Calculations on ordered Zn$_{0.25}$Cd$_{0.75}$O [No. 221] with PBE (remark: doubtful: the cell and its end members may not have kept one structure) yield a ΔE$_{mix}$ vs. Fm$\bar{3}$m CdO and Fm$\bar{3}$m ZnO of 67.51 meV/atom.